RPBE predicts that a Si dangling bond (backed by three O) near the interface of SiO2 on Si0.5Ge0.5(001) strained to Si (3.6 Å into the amorphous SiO2 from interface 2, total charge 0, reaction: Si-H + H′2 → Si-H′ + HH′) (remark: one path at one site in one model; an end point may not be fully relaxed; the same calculation in HSE06 missed its lab check) has an E_rel of the initial state (ref. charge-neutral passivated site alone and free H2) of 0.63 eV and a relative energy of the transition structure (zero: neutral passivated defect alone + gaseous H2) of 2.81 eV. r²SCAN+rVV10 predicts that an N DB with three Ga back bonds near the SiO2/GaN interfaces on the polar faces (0.8 Å into the GaN from interface 2, the N face, (000-1), of GaN against SiO2, total charge 0, reaction: N-H + H′2 → N-H′ + HH′) (remark: one path at one site in one model; not checked against measurements) has an E_rel of the initial state (ref. charge-neutral passivated site alone and free H2) of -0.12 eV, a relative energy of the transition structure (zero: neutral passivated defect alone + gaseous H2) of 1.99 eV and an energy of the final state with respect to the neutral passivated site alone and a free H2 molecule of -0.12 eV.